Computed values

Nb3Mo3Re2 [R32] by r2SCAN meta-GGA → net magnetic moment μ 0.00 μ_B/atom
CuMnF4 [C2/m] by DFT (PBE) → mean atomic volume 12.7 Å^3/atom
Rb2Gd4Cu4S9 [C2/m] by r2SCAN meta-GGA → ρ 5.30 g cm⁻³, energy above the convex hull of competing phases 5 meV/atom, cohesive energy (E_coh) 4.77 eV per atom
Li3TaSe4 [P-43m] by DFT (PBE) → shear modulus G 5.8 GPa, Young modulus 15 GPa
Cl1 Lu1 O1 [No. 166] by GW (G₀W₀@r²SCAN) → calculated bandgap 6.98 eV
Cl2 I1 K2 [No. 87] by r2SCAN meta-GGA → net magnetic moment μ 0.00 μ_B/atom
Bi2GaO6 [P42/mnm] by r2SCAN meta-GGA → E_form -1.22 eV per atom
Co1 Fe1 P2 [No. 14] by r2SCAN meta-GGA → mean atomic volume 11.2 Å^3/atom
La2B3C5 [Amm2] by DFT (PBE) → net magnetic moment μ 0.00 μ_B/atom
Bi1 Cl1 H2 Na6 [No. 31] by DD-RSH-CAM with spin-orbit coupling → calculated bandgap 2.45 eV
Ba2 Cu1 Fe1 S4 [No. 2] by r2SCAN meta-GGA → mean atomic volume 25.2 Å^3/atom
Bi1 Li5 O4 [No. 5] by r2SCAN meta-GGA → E_form -1.77 eV per atom
Be1 F4 Fe1 [No. 63] by DFT (PBE) → E_form -2.55 eV per atom
Ba2 Bi1 H1 [No. 129] by a fit to the RPA's screening (on r²SCAN's bands) → range-separation parameter 1.13 Å⁻¹
Br1 In1 O1 [No. 59] by vdW-DF3-opt2 → calculated minimum vertical gap between the valence and conduction bands 2.04 eV
I8 Na6 Ti1 [No. 225] by r2SCAN meta-GGA → E_form -1.36 eV per atom